[r2SCAN-D4/SMD//B3LYP-D4] H3PO4-induced Si–O scission of Si(NH2)3-OSiH3 (SiON cluster model) in water, 1 M etchant, 3 more waters treated explicitly, associative channel (remark: this method missed its lab check): G_rel of the reactant complex (RC) at 25 °C, with the infinitely separated reactants set to zero = -19.1 kJ mol⁻¹, Gibbs free energy of the first transition state (Si-O bond formation) relative to the separated reactants at 25 °C = -2.4 kJ mol⁻¹, free-energy difference at 25 °C (first intermediate, an adduct, minus separated reactants) = -34.8 kJ mol⁻¹, Gibbs free energy change from the separated reactants to the second intermediate, an adduct, at 25 °C = 3.8 kJ mol⁻¹, G(TS3, Si-O breaking) − ΣG(isolated reactants) at 25 °C = 14.2 kJ mol⁻¹, G(product complex) − G(separated reactants) at 25 °C = -18.0 kJ mol⁻¹